Calculations on RhSbO$_4$ (space group #14) with PBEsol yield a bulk modulus of 189 GPa.